{"formula": "Na2KPdCl5F", "sg": "Cm", "xc": "DFT-r2SCAN", "density of states within about 0.2 eV of the Fermi energy [states/eV per atom]": 0.237}
{"formula": "MgScSi2", "sg": "P4/mmm", "case": "on the lattice of MgScGe2", "xc": "HISS", "density of states within about 0.2 eV of the Fermi energy [states/eV per atom]": 0.385}